Within DFT-PBEsol, Cd4TeS3 (Cm, #8) is found to have a mean distance from S to its 4 nearest neighbours of 2.553 Å and a mean distance from Te to its 4 nearest neighbours of 2.748 Å.